Computed values

Compound & Symmetry & Case & Functional & Remark & Result \\
\hline
Ag3 Al3 Co1 & R3m & neutral aluminum vacancy (V$_\text{Al}$) (site 3 of 3), 28-atom supercell, elemental reference states & GGA-PBEsol & doubtful: the cells may differ in a second way, such as a distortion that only some of them made, so their differences needn't come from the stated change & defect formation energy 0.80 eV \\
B2 Cr2 Ni1(1 0 0) surface & Immm & 10.6 Å thick & HSE & - & calculated VBM–CBM gap 0.00 eV \\
As1 Fr1 H1(0 1 0) surface & C2/m & 11.5 Å thick & HSE & - & CBM depth below vacuum 1.67 eV \\
KCuO & I4/mmm & Tl substituting for K, 1 in 12 & HSE & doubtful: it includes the strain energy of another functional's geometry & energy of substitution 1.60 eV \\
Ga5 Mg1(1 1 0) surface & C2/m & 11.0 Å thick & BEEF-vdW & - & work function Φ 4.35 eV \\
Pd3 Te8 V1 & C2/m & phosphorus substituting for tellurium (P$_\text{Te}$) (site 1 of 3), substituted fraction x = 1/24 & HSE & not the ground state; doubtful: the cells may be in different spin or electronic states, so their differences needn't come from the stated change & net μ$_{spin}$ per cell 5.764 μB; largest on-site spin moment 2.058 μB \\
Ge1 Pt1 Te1(0 1 0) surface & Pca2$_{1}$ & 12.6 Å thick & r2SCAN-L & doubtful: the gap is so narrow that the bands may be crossed or inverted & calculated direct band gap 0.500 eV \\
Nb2Cu & - & (001) film, about 9 Å thick, with Cr for the outermost Nb & DFT-LDA & - & net magnetization 0.53 Bohr magnetons per atom \\
Ni9 W4(10$\bar{1}$1) surface & R$\bar{3}$m & 3.9 Å thick & GGA-PBEsol & - & work function Φ 4.91 eV \\
Hf1 Ni1 Pd1(1 1 0) surface & I4mm & 4.6 Å thick & r²SCAN & - & near-Fermi-level density of states (DOS, window half-width ≈ 0.2 eV) 0.652 states/eV per atom \\
Hf1 Ni2 Si2 & I4/mmm & - & MS0 & - & near-Fermi-level density of states (DOS, window half-width ≈ 0.4 eV) 0.551 states/eV per atom \\
La1 Mg2 Sn2 Zn2 & - & (11$\bar{2}$0)-oriented film, ~9 Å thick, indexed on the ordered crystal's axes, outermost Mg replaced by Cd & GGA-PBEsol & doubtful: the cells may differ in a second way, such as a distortion that only some of them made, so their differences needn't come from the stated change & work function Φ 4.11 eV \\
Co3Cu3S8 & R-3m & neutral S vacancy (next to 2 Co and 2 Cu), 28-atom cell & r²SCAN & - & average outward relaxation of the first-neighbor shell around the defect 0.197 Å; greatest distance moved by any host atom 0.469 Å \\
Fe1 O6 Sb2 & P4$_{2}$/mnm & - & r²SCAN & - & lattice parameter a 4.687 Å; unit cell dimension c 9.415 Å \\
Pt2 Sn1 U1 & P6$_{3}$/mmc & gallium substituting for tin (Ga$_\text{Sn}$), substituted fraction x = 1/8 & rVV10 & - & near-Fermi-level density of states (DOS, window half-width ≈ 0.4 eV) 1.317 states/eV per atom; near-E$_{F}$ spin polarization 44.96 %; net μ$_{spin}$ per cell 16.77 μB; largest on-site spin moment 1.828 μB \\
LiNbO3-type ZnSnO$_{3}$ & R3c & - & RPA@r2SCAN & doubtful: it includes the strain energy of another functional's geometry & formation energy from the elements -1.83 eV/atom \\
Hf1 In1 Pd1(10$\bar{1}$0) surface & P$\bar{6}$2m & 13.1 Å thick & HSE & - & work function Φ 4.23 eV \\
Al2 In5 Sb7 & P1 & neutral indium vacancy (V$_\text{In}$) (site 1 of 3), 28-atom host supercell & r²SCAN & - & average outward relaxation of the first-neighbor shell around the defect -0.352 Å; greatest distance moved by any host atom 0.451 Å \\
Fe1 Mo1 V2 & Fm$\bar{3}$m & - & r²SCAN & - & near-Fermi-level density of states (DOS, window half-width ≈ 0.2 eV) 0.391 states/eV per atom \\
Au1 Cu2 In4(1 0 0) surface & C2/m & 7.1 Å thick & r2SCAN+SOC & doubtful: the k-mesh, or the interpolation on it, may be too coarse & work function Φ 4.10 eV \\
ZrInSn & Cmcm & (001) surface, 4.2 Å film & r²SCAN & - & average nearest-neighbor distance ⟨d$_{NN}$⟩ 2.911 Å; slab thickness d between the centres of the outermost atoms 2.458 Å; smallest interatomic separation 2.807 Å \\
Nb2CoNi3 & P63/mmc & Ru substituting for Co, 1 in 6 & optPBE-vdW & doubtful & net μ$_{spin}$ per cell 3.652 μB \\
ordered Mg$_{0.25}$Cd$_{0.75}$S$_{0.375}$Se$_{0.625}$ & Cm & antimony substituting for magnesium (Sb$_\text{Mg}$) (site 1 of 2), substituted fraction x = 1/4 & r²SCAN & doubtful: the moment doesn't fit the electron count, so bands are partly filled on this k-mesh & net μ$_{spin}$ per cell 0.890 μB; largest on-site spin moment 0.322 μB \\
ordered CuS$_{0.5}$Te$_{0.5}$ & I$\bar{4}$2d & neutral sulfur vacancy (V$_\text{S}$), 32-atom host supercell & PBEsol+DMFT & - & maximum long-time d-shell magnetic moment in the paramagnetic phase 0.009 μB; maximum short-time (τ = 0) d-shell moment 0.421 μB \\
C1 I2 Y2 & R$\bar{3}$m & germanium substituting for carbon (Ge$_\text{C}$), substituted fraction x = 1/7 & DD-RSH-CAM & - & calculated largest eigenvalue gap in the neighborhood of the Fermi level 1.215 eV; calculated HOMO-LUMO gap 1.215 eV \\
Ge4 Ta3 Zr2(0 1 0) surface & P2$_{1}$/c & 13.9 Å thick & HSE & - & near-Fermi-level density of states (DOS, window half-width ≈ 0.2 eV) 0.311 states/eV per atom \\
As3 Ga5 In1 P3 & Pmm2 & neutral phosphorus vacancy (V$_\text{P}$) (next to 3 Ga and 1 In), 24-atom supercell, elemental reference states & MACE-MPA-0+D3(BJ) (machine-learned potential) & - & defect formation energy 2.46 eV \\
Ga1 La1 Pd4 & Cmmm & - & optB88-vdW & - & near-Fermi-level density of states (DOS, window half-width ≈ 0.4 eV) 0.351 states/eV per atom \\
Al1 Fe1 Ge1 & I4mm & arsenic substituting for germanium (As$_\text{Ge}$), substituted fraction x = 1/9 & DFT-LDA & doubtful: it includes the strain energy of another functional's geometry & energy of substitution 0.52 eV \\
Co5 Mo1 & R$\bar{3}$c & neutral cobalt-on-molybdenum antisite defect (Co$_\text{Mo}$), 36-atom host supercell & r²SCAN & - & near-Fermi-level density of states (DOS, window half-width ≈ 0.4 eV) 0.956 states/eV per atom; near-E$_{F}$ spin polarization -47.86 %; net μ$_{spin}$ per cell 46.27 μB; largest on-site spin moment 1.905 μB \\
Ga2AlNP2 & I-4m2 & (100) surface, 7.3 Å film & AM05 & - & CBM depth below vacuum 4.28 eV \\
Ga3 Ru1 Sc1 & Pm$\bar{3}$m & tin substituting for gallium (Sn$_\text{Ga}$) (14-fold site), substituted fraction x = 1/18 & r2SCAN+D3(BJ)-ATM & - & near-Fermi-level density of states (DOS, window half-width ≈ 0.4 eV) 0.325 states/eV per atom \\